Calculated properties

Task: estimate the r2SCAN+U+rVV10 result for Cr2RbCs2Br7 (I4/mmm).
Answer: nearest-neighbour Cr–Br distance 2.64 Å, nearest-neighbour Cs–Br distance 3.60 Å and nearest-neighbour Rb–Br distance 3.67 Å